When SrTiO3 (R3m) is calculated with GGA-PBEsol, the D_calc is 5.153 g/cm3, the mean distance to the closest neighbouring atom is 2.060 Å, the cell parameter a is 5.507 Å, the c lattice constant is 6.753 Å and the shortest distance between titanium and a neighbouring atom is 1.902 Å. In the lab, SrTiO3 (Pm-3m) shows a density of 5.123 g/cm³ (298 K).